DFT results

Task: estimate the r²SCAN result for $\mathrm{v_{Mo}}^{0}$ (site 1 of 2) in a sheet of MoReS$_4$ (simulation box of 36 atoms) (remark: doubtful: a missing or small moment may come from starting with too little spin, or none).
Answer: E$_{vac}$ − E$_F$ 5.04 eV

Task: estimate the HSE result for ordered Cs$_{1.5}$K$_{0.5}$AgSb in No. 6.
Answer: cell length a 6.899 Å, unit-cell parameter b 6.720 Å, unit cell dimension c 7.421 Å, mass density 4.513 g cm⁻³, nearest-neighbor distance averaged over all atoms 3.273 Å and interaxial angle β in the conventional cell 106.4 degrees

Q: What does r²SCAN give for the (110) facet of TaCoCuAl in No. 99 (thickness t = 4.0 Å)?
A: The surface energy is 2.04 J/m².

Q: What does GGA-PBEsol give for a neutral Ag-on-Cu antisite (site 1 of 2) in AgCu4F8 in C2/m (26-atom cell, from the pure elements)?
A: The ΔE$_f$ is 0.85 eV.

Q: What does GGA-PBEsol give for a (11$\bar{2}$0) surface slab of Pt$_2$PdTe$_6$ (film thickness ca. 10 Å, Miller–Bravais indices {10-10} in the hexagonal parent, S substitution at the outermost Te positions)?
A: The average DOS within approximately ±0.2 eV of the Fermi level is 0.609 states/eV per atom.

Q: What does r2SCANh give for a neutral La vacancy in LaCuO3 in P21/c (40-atom cell) (remark: doubtful)?
A: The computed max. energy gap near E$_F$ is 0.861 eV.

Task: estimate the DD-RSH-CAM result for Ag substituting for Ga in zinc-blende GaSb in F-43m (3.7% Ag) (remark: doubtful).
Answer: total spin moment m$_s$ of the cell 2 μ_B

Task: estimate the r²SCAN result for $\mathrm{Zn_{Al}}$ in Cu$_2$AlBS$_4$ in No. 82 (1 out of 4).
Answer: substitutional energy 1.38 eV

Task: estimate the r2SCAN+rVV10 result for $\mathrm{Hg_{In}}$ in CaInCl$_3$ in No. 63 (1 out of 6).
Answer: cell length a 4.033 Å, unit-cell parameter b 13.15 Å, unit cell dimension c 10.28 Å, avg. dopant–NN distance (8 neighbors) 3.227 Å and relative variation of the volume per atom -1.238 %

Task: estimate the r2SCAN+D3(BJ) result for a neutral N vacancy in KCdN3O6 in R3 (33-atom cell).
Answer: computed max. energy gap near E$_F$ 1.191 eV and computed electronic gap between occupied and empty levels 1.191 eV

Q: What does r²SCAN give for the (100) facet of SrZn$_2$Al$_2$ in No. 139 (thickness t = 4.2 Å)?
A: The nearest-neighbor distance averaged over all atoms is 2.634 Å, the geometric slab thickness excluding atomic radii is 2.090 Å and the minimum distance between any two atoms is 2.441 Å.

Task: estimate the GGA-PBEsol result for a (001) surface slab of Au$_2$Ag$_3$Zn$_6$ (thickness: approx. 10 Å, indexing: ordered cell).
Answer: E$_{vac}$ − E$_F$ 4.62 eV

Q: What does GGA-PBEsol give for $\mathrm{As_{In}}$ (6-fold site) in Pd$_2$In$_3$ in No. 164 (1 out of 18)?
A: The average DOS within approximately ±0.4 eV of the Fermi level is 0.316 states/eV per atom.

Q: What does HISS give for the (101) facet of Ti$_3$Nb$_2$Ru$_5$ in No. 123 (thickness t = 9.0 Å)?
A: The E$_{vac}$ − E$_F$ is 3.76 eV.

Q: What does r²SCAN give for Y$_6$Si$_2$PTe$_3$ in No. 12?
A: The cell length a is 18.62 Å, the unit-cell parameter b is 4.201 Å and the unit cell dimension c is 8.572 Å.

Q: What does LDA give for $\mathrm{Sb_{Al}}^{0}$ in InAlBSb$_3$ in No. 44 (30-atom cell, μ$_i$ = μ$_i$(pure element)) (remark: doubtful: it includes the strain energy of another functional's geometry)?
A: The ΔE$_f$ is 1.78 eV.

Task: estimate the WC result for Ni substituting for Rh in Sr3InRhO6 in R-3c (1 in 4) (remark: doubtful: it includes the strain energy of another functional's geometry).
Answer: substitutional energy 0.55 eV

Task: estimate the HSE result for $\mathrm{v_{Sc}}^{0}$ in LaSc$_2$NO$_2$ in No. 164 (simulation box of 24 atoms).
Answer: average DOS within approximately ±0.4 eV of the Fermi level 0.154 states/eV per atom

Q: What does WC give for a (001) surface slab of VW (around 9 Å thick, {110} surface in the parent cubic setting, substitutional Cr on the outermost V sites)?
A: The average DOS within approximately ±0.2 eV of the Fermi level is 0.848 states/eV per atom.

Q: What does PBEsol+D3(BJ) give for a neutral P vacancy in Al3PAs2 in C2 (48-atom cell, from the pure elements) (remark: doubtful: it includes the strain energy of another functional's geometry)?
A: The ΔE$_f$ is 4.26 eV.

Task: estimate the r2SCAN+rVV10 result for the (110) facet of Co$_4$PtNi$_4$ in No. 139 (thickness t = 21.2 Å).
Answer: total magnetic moment per atom 1.22 Bohr magnetons per atom

Q: What does optB88-vdW give for Mg3Y3IrZn2 in P-62m (remark: doubtful: it includes the strain energy of another functional's geometry)?
A: The E$_{form}$ is -0.40 eV per atom.

Task: estimate the HSE result for Pt substituting for Au (5-fold site) in BaAu2GaAl in Cmme (1 in 12).
Answer: average DOS within approximately ±0.4 eV of the Fermi level 0.470 states/eV per atom

Task: estimate the GGA-PBEsol result for $\mathrm{Bi_{Mn}}$ in tau-manganese aluminum in No. 123 (1 out of 16).
Answer: average DOS within approximately ±0.4 eV of the Fermi level 0.597 states/eV per atom, spin polarization near the Fermi level -34.90 %, total spin moment m$_s$ of the cell 33.86 μ_B and largest local magnetic moment (spin contribution) 2.491 μ_B

Q: What does r2SCAN+rVV10 give for $\mathrm{Ga_{Mo}}$ in scheelite-type calcium molybdenum oxide in No. 88 (1 out of 4) (remark: doubtful: it includes the strain energy of another functional's geometry)?
A: The substitutional energy is 8.13 eV.

Q: What does r2SCAN+SOC give for HfTa5C5 in C2/m?
A: The average DOS within approximately ±0.4 eV of the Fermi level is 0.300 states/eV per atom.

Q: What does vdW-DF-cx give for $\mathrm{As_{Se}}$ in VZrS$_2$Se$_2$ in No. 164 (12.5% As doping)?
A: The average DOS within approximately ±0.4 eV of the Fermi level is 0.439 states/eV per atom, the spin polarization near the Fermi level is 52.89 %, the total spin moment m$_s$ of the cell is 3.31 μ_B and the largest local magnetic moment (spin contribution) is 1.107 μ_B.

Q: What does r²SCAN give for $\mathrm{v_{Pt}}^{0}$ (site 4 of 4) in Ta$_2$Pt$_9$Ag in No. 123 (simulation box of 24 atoms)?
A: The mean outward relaxation of the nearest neighbours around the defect is -0.043 Å and the maximum host-atom displacement is 0.178 Å.

Task: estimate the GAM result for the (100) facet of TiIrAu in No. 12 (thickness t = 4.4 Å).
Answer: E$_{vac}$ − E$_F$ 4.48 eV

Q: What does rev-vdW-DF2 give for the (001) facet of InSn in No. 59 (thickness t = 20.1 Å) (remark: doubtful: it includes the strain energy of another functional's geometry)?
A: The surface energy is 0.57 J/m².

Q: What does GGA-PBEsol give for $\mathrm{Ta_{V}}$ in VW$_2$Si$_6$ in No. 139 (1 out of 4)?
A: The average DOS within approximately ±0.4 eV of the Fermi level is 0.243 states/eV per atom.

Task: estimate the r²SCAN result for $\mathrm{Nb_{Bi}}$ in eulytite (bismuth orthosilicate) (1 out of 8).
Answer: cell length a 10.24 Å, avg. dopant–NN distance (3 neighbors) 2.042 Å and relative variation of the volume per atom -2.037 %